Simulation summary

In2SbBi (P21/m)
functional: DFT-PBEsol
min. internuclear distance: 3.017 Å

Na5InS4 (P21/m)
functional: vdW-DF-cx
formation energy: -1.2 eV per atom

(101)-oriented EuFe$_2$As$_2$ surface (I4/mmm), film thickness 7.4 Å
functional: DFT-PBEsol
density of states within about 0.2 eV of the Fermi energy: 1.590 states/eV per atom
spin polarization near E$_F$: 29.02 %
max. atomic spin moment m$_s$: 6.644 Bohr magnetons

(100)-oriented In$_5$N$_2$P$_3$ surface (Imm2), film thickness 3.9 Å
functional: DFT-PBE
calculated minimum direct band gap: 1.775 eV

Ge$_2$Sc$_2$S$_5$ (P$\bar{3}$m1), 2D sheet, layer number N = 1
functional: DFT-PBE
electron affinity: 5.0 eV

ZnSiCS (R3m), sheet, 1 layer
functional: PBE+D4
remark: doubtful: it includes the strain energy of another functional's geometry
formation energy: 0.3 eV per atom

(101)-oriented Mo$_2$Co surface (I4/mcm), film thickness 5.5 Å
functional: DFT-PBEsol
WF: 4.6 eV

MoNbS$_2$Se$_2$ (P$\bar{6}$m2), neutral Se vacancy (V$_{\mathrm{Se}}$), relative to the pure elements, supercell of 24 atoms
functional: PET-OMAD-S (machine-learned potential)
remark: doubtful: it includes the strain energy of another functional's geometry
defect formation enthalpy ΔH$_f$: 2.4 eV

Mg$_3$Ru$_2$ (P4$_1$32)
functional: DFT (LDA)
density of states within about 0.4 eV of the Fermi energy: 0.542 states/eV per atom

MnCo$_2$ (P$\bar{3}$m1)
functional: DFT-PBEsol
unit-cell parameter a: 2.414 Å
c-axis lattice parameter: 5.932 Å
density ρ: 9.583 g/cm3
mean NN distance: 2.400 Å
min. internuclear distance: 2.400 Å

Mg3P2 (P-3m1), (11-20) surface, 10.3 Å film
functional: DFT-PBE
electron affinity: 3.5 eV

Hf2CSi (Imm2), (100) surface, 9.3 Å film
functional: DFT (r2SCAN)
surface energy per unit area: 1.8 J m-2